crystal & space group & functional & result \\
\hline
triclinic C12H11N5O2S & P-1 & r2SCAN+rVV10 & average Bader charge of C 0.33 e; average Bader charge of H 0.13 e; average Bader charge of O -1.14 e; average Bader charge of N -0.66 e; average Bader charge of S 0.13 e \\
triclinic NaCo2(SO3)2(OH)·H2O & P-1 & r2SCAN+U+rVV10 & average Bader charge of Na 0.90 e; average Bader charge of Co 1.46 e; average Bader charge of H 0.62 e; average Bader charge of S 2.60 e; average Bader charge of O -1.36 e \\